| formula | symmetry | system | theory | E_surf [J/m²] |
|---|---|---|---|---|
| MgPd₂Zn(1 1 0) surface | No. 123 | t_film = 6.2 Å | PBEsol | 1.41 |